{"compound": "Cd6STe5", "space_group": "P3m1", "system": "Bi substituting for Te (site 1 of 5), 1 in 15", "method": "HSE", "calculated largest spacing between adjacent energy levels near the Fermi level [eV]": 0.597, "calculated HOMO-LUMO gap [eV]": 0.000}
{"compound": "Pd5Zn", "space_group": "C2/m", "method": "r²SCAN", "bulk modulus B0 [GPa]": 176}
{"compound": "intermetallic Ir7NiSn4", "space_group": "C2/m", "method": "HSE", "average DOS within approximately ±0.4 eV of the Fermi level [states/eV per atom]": 0.418}
{"compound": "strontium magnesium sulfide SrMg5S6", "space_group": "C2/m", "method": "GGA-PBEsol", "formation enthalpy [eV/atom]": -1.56}